First-principles data

## Mo8V3 [C2/m]
HSE06 results
theoretical bandgap: 0.00 eV

## InP [P4_2/mnm], (100) facet, film thickness 14.3 Å
PBEsol results
ionisation energy: 5.28 eV
experimental value: InP (F-43m): ionisation energy = 5.65 eV ((100) face, cleaned and annealed surface, UV photoemission)

## As5GeSc8 [I-4], neutral As vacancy (VAs) (site 2 of 2), 28-atom supercell
r²SCAN+SOC results
density of states N(E) averaged over approximately EF ± 0.4 eV: 0.942 states/eV per atom

## C3PZr4 [R-3m], (11-20) facet, film thickness 6.7 Å
r²SCAN+SOC results
workfunction: 3.30 eV

## FeGeMn2 [F-43m], (110) facet, film thickness 6.0 Å
PET-OMat-S (machine-learned potential) results
surface energy per unit area: 1.93 J/m2

## Ag2Ge2LaSr [P-3m1], neutral Sr vacancy (VSr), 24-atom supercell
BLYP results
density of states N(E) averaged over approximately EF ± 0.4 eV: 0.735 states/eV per atom

## Mo2Ta3W3 [P-1], neutral antisite Mo on the Ta sublattice (MoTa) (next to 2 Mo and 6 W), 32-site supercell, all Δμ = 0 relative to the elemental phases
PET-MAD-S 1.6 (machine-learned potential) results
E_form: 0.19 eV

## Ru2VZn [Fm-3m], (110) facet, film thickness 4.2 Å
SOGGA results
density of states N(E) averaged over approximately EF ± 0.2 eV: 1.233 states/eV per atom

## Co2HfP2 [P-3m1]
r2SCAN results
lattice constant a: 3.649 Å
c: 5.931 Å

## Ga2Rh3V [P4/mmm], Zn-on-Ga substitution (Zn_Ga), 1 out of 8
HSE06 results
density of states N(E) averaged over approximately EF ± 0.4 eV: 0.396 states/eV per atom

## Ag2Ba3 [R-3], Li-on-Ag substitution (LiAg), 1 out of 12
PBEsol results
density of states N(E) averaged over approximately EF ± 0.4 eV: 1.001 states/eV per atom

## NiBi2F8 [C2/m]
HSE06 results
remark: not the ground state; doubtful
hole conductivity effective mass (directional harmonic mean): 5.129 mₑ

## AlAu [Pnma], (100) facet, film thickness 9.3 Å
r2SCAN results
theoretical bandgap: 0.00 eV
experimental value: bulk AlAu (monoclinic B31, P21/m): band gap = 0 eV (metallic, no gap)

## Cu3NiTe4 [P-43m]
mBEEF results
density of states N(E) averaged over approximately EF ± 0.4 eV: 0.710 states/eV per atom

## Cd2HgMgTe4 [Pm], neutral Te vacancy (VTe) (next to 1 Cd, 1 Hg and 2 Mg), 32-site supercell, all Δμ = 0 relative to the elemental phases
PBEsol results
E_form: 2.08 eV

## AlAs2In3P2 [P3m1], Se-on-As substitution (SeAs) (next to 4 In), 1 out of 8
HSE06 results
theoretical width of the largest electronic gap close to EF: 1.036 eV
theoretical occupied-unoccupied gap: 0.000 eV

## Hf4Ti3CN6 [R3m]
r²SCAN+SOC results
remark: doubtful: it includes the strain energy of another functional's geometry
formation energy from the elements: -1.79 eV/atom

## AuBi2K5 [R-3m], neutral K vacancy (VK) (next to 6 Bi and 8 K), 32-atom supercell
LDA results
remark: doubtful
total spin moment per cell: 0.001 μB
max. atomic spin moment ms: 0.000 μB

## InRu3Sc2 [Cmmm]
HSE06 results
remark: doubtful: it includes the strain energy of another functional's geometry
formation energy from the elements: -0.53 eV/atom

## Sb4Te3 [R-3m], (11-20) facet, film thickness 8.6 Å
PBEsol results
remark: doubtful: the gap is so narrow that the bands may be crossed or inverted
theoretical minimum direct band gap: 0.342 eV

## S3Se5Sn2Zr2 [P3m1], neutral Se vacancy (VSe) (site 5 of 5), 36-atom supercell
r²SCAN+rVV10 results
mean outward NN displacement Δr around the defect: 0.333 Å
greatest distance moved by any host atom: 0.352 Å

## Co3Ag2Cu3 [Cm], neutral Co vacancy (next to 2 Ag, 4 Co and 6 Cu), 24-atom cell, from the pure elements
PBEsol results
E_form: 0.92 eV

## LiMgCl2Br [P21/m], (010) surface, 5.6 Å film
PBEsol results
theoretical bandgap: 4.52 eV

## spinel ZnGa2O4 [Fd-3m], Se substituting for Ga, 1 in 8
GW (G0W0@r²SCAN) results
theoretical width of the largest electronic gap close to EF: 2.229 eV
theoretical occupied-unoccupied gap: 2.229 eV